Within HSE06, Sc4InSnC2 [P-6m2] (remark: without LO-TO splitting) is found to have a highest phonon wavenumber at q = 0 (without LO–TO splitting) of 569 cm^-1.

Within SevenNet-l3i5 (machine-learned potential), InGeO3 [P-31m] is found to have a formation energy per atom of -1.5 eV atom⁻¹.